Computed values

## cubic TiRhAs [F-43m]
DD-r2SCANH results
calculated smallest direct gap: 2.309 eV